DFT results

Mg3MoO6 in R-3 by DFT-r2SCAN -> rms vibrational amplitude of magnesium along a single axis at T = 0 K 0.052 Å, rms vibrational amplitude of molybdenum along a single axis at T = 0 K 0.033 Å, rms vibrational amplitude of oxygen along a single axis at T = 0 K 0.056 Å
NaTiO(AsO4) in P2_1/c by DFT-r2SCAN -> rms vibrational amplitude of sodium along a single axis at T = 0 K 0.071 Å, rms vibrational amplitude of titanium along a single axis at T = 0 K 0.040 Å, rms vibrational amplitude of arsenic along a single axis at T = 0 K 0.034 Å, rms vibrational amplitude of oxygen along a single axis at T = 0 K 0.059 Å
cubic BaPtAs by r2SCAN+rVV10 -> rms vibrational amplitude of barium along a single axis at T = 0 K 0.040 Å, rms vibrational amplitude of platinum along a single axis at T = 0 K 0.035 Å, rms vibrational amplitude of arsenic along a single axis at T = 0 K 0.042 Å
YSiF7 in P21 by DFT-r2SCAN -> rms vibrational amplitude of yttrium along a single axis at T = 0 K 0.035 Å, rms vibrational amplitude of silicon along a single axis at T = 0 K 0.040 Å, rms vibrational amplitude of fluorine along a single axis at T = 0 K 0.062 Å
VSbSe3 in Pnma by r2SCAN+rVV10 -> rms vibrational amplitude of vanadium along a single axis at T = 0 K 0.044 Å, rms vibrational amplitude of antimony along a single axis at T = 0 K 0.044 Å, rms vibrational amplitude of selenium along a single axis at T = 0 K 0.043 Å
Sr3FeRhO6 in R-3c by r2SCAN+U -> rms vibrational amplitude of strontium along a single axis at T = 0 K 0.038 Å, rms vibrational amplitude of iron along a single axis at T = 0 K 0.039 Å, rms vibrational amplitude of rhodium along a single axis at T = 0 K 0.029 Å, rms vibrational amplitude of oxygen along a single axis at T = 0 K 0.057 Å
MgSb2O4 in P42/mbc by DFT-r2SCAN -> rms vibrational amplitude of magnesium along a single axis at T = 0 K 0.050 Å, rms vibrational amplitude of antimony along a single axis at T = 0 K 0.037 Å, rms vibrational amplitude of oxygen along a single axis at T = 0 K 0.060 Å
Mn3CrS6 in R-3 by DFT-r2SCAN -> rms vibrational amplitude of manganese along a single axis at T = 0 K 0.046 Å, rms vibrational amplitude of chromium along a single axis at T = 0 K 0.046 Å, rms vibrational amplitude of sulfur along a single axis at T = 0 K 0.054 Å